Calculated properties

CdWN₂ (space group P6₃/mmc) was studied in r²SCAN, where its bulk modulus equals 220 GPa.